First-principles data

RaPb3 (space group Pm-3m) by r²SCAN+rVV10 => total magnetic moment per atom 0.0 μB per atom
SiHMeCl(NMe2), 150 °C by PySCF (B3LYP, small basis) => surface reaction energy on oxide -0.58 eV, common logarithm of the selectivity for the oxide surface 5.82
MgSi2B2O8 (space group Pnma) by r²SCAN => average volume per atom 10 Å³ per atom
Ba2AgInTe4 (space group I-42m) by r²SCAN => D_calc 6.19 g cm⁻³, decomposition energy ΔE_d (compound minus competing phases) 63 meV per atom, cohesive energy 3.50 eV atom⁻¹
LaAuO2 (space group R-3m), (01-12) surface by r²SCAN+rVV10 => IP 4.8 eV
PdPt4Si(103) surface (space group I4/mcm) by r²SCAN => E_surf 1.5 J/m²
Ba center in 30-nm-thick Al5Ga17In14N36 by VASP (HSE06 on PBE+U geometries) => E_t − E_v 1.126 eV, electron capture barrier height 0.126 eV, log10 of the Shockley–Read–Hall lifetime -8.39 s, log10 of the internal quantum efficiency (IQE) at 10 A/cm² -0.791 %
NaBaSb (space group P-62m) by HSE06 => theoretical lowest direct bandgap 1.35 eV
CdPt3O6 (space group Cmmm) by r²SCAN => average volume per atom 12 Å³ per atom
RbTl2F3 (space group C2/c) by r²SCAN+rVV10 => D_calc 6.19 g cm⁻³, cohesive energy 3.52 eV atom⁻¹
Tb5Ni2Bi (space group I4/mcm) by r²SCAN => D_calc 9.34 g cm⁻³, decomposition energy ΔE_d (compound minus competing phases) 21 meV per atom, density of states at the Fermi level 0.78 per eV per atom
AuBe(111) surface (space group Pm-3m) by r²SCAN => E_vac − E_F 4.7 eV
Ca4Al6O12Te (space group I-43m) by r²SCAN => total magnetic moment per atom 0.0 μB per atom
Cs2LiInCl6:Mo3+ (7 GPa) by VASP and PySCF (embedded CASSCF) => ⁴A_2 → ²E transition energy 1.701 eV, Stokes shift ΔE_S(⁴T_2) 0.492 eV, emission energy 1.701 eV
MgRhGa (space group Pnma) by r²SCAN => formation energy from the elements -0.6 eV atom⁻¹
DyTi2Ga4 (space group I4/mmm), interstitial hydrogen atom by r²SCAN (remark: 4f moments left out) => binding energy of a single interstitial H atom 0.22 eV, volume occupied by a single inserted H atom 1.0 Å³, change in total magnetic moment of the cell on adding one H atom 1.78 μB
Na4BaO3 (space group R3) by r²SCAN => total magnetic moment per atom 0.0 μB per atom
SiC (polytype 4H, dopant Al, dopant concentration 10^18.3/cm³, growth temp. 1700 °C, anion share 1) by HSE06 defect energies in mass action => log₁₀(p/cm⁻³) 17.26, log₁₀ of the charge carried by compensating defects in e per cm³ 12.62, dopant chemical potential relative to saturation -0.992 eV
Si: the Si(001) surface with 2 As and 4 H added, structure 1d2a0a by r²SCAN => energy relative to the starting structure -0.86 eV
K2CuTeCl2 (space group P4/nmm) by rev-vdW-DF2 => total magnetic moment per atom 0.0 μB per atom
γ-molybdenum monocarbide by r²SCAN => average volume per atom 10 Å³ per atom
calcite-type ScBO3 (space group R-3c) by G0W0@r²SCAN => smallest direct energy gap from single-shot GW with r²SCAN orbitals and eigenvalues 7.61 eV, ΔE_g (direct minus fundamental, G0W0 from r²SCAN) 0.00 eV
NdPtSi(112) surface (space group I41md) by RPBE => dissociation barrier of adsorbed N2 (RPBE) 1.80 eV, activation barrier E_a for dissociating gaseous N2 on the surface, calculated with the RPBE functional 1.68 eV, E_ads(dissociated N2, adjacent fragments, RPBE) 0.72 eV, RPBE energy of the N2 dissociation transition state relative to the gas-phase molecule and clean surface 1.68 eV, DFT-RPBE adsorption energy E_ad of molecularly adsorbed N2 -0.13 eV
NaPb3 (space group Pm-3m) by r²SCAN+rVV10 => D_calc 9.34 g cm⁻³, decomposition energy ΔE_d (compound minus competing phases) -28 meV per atom, cohesive energy 2.76 eV atom⁻¹, density of states at the Fermi level 0.61 per eV per atom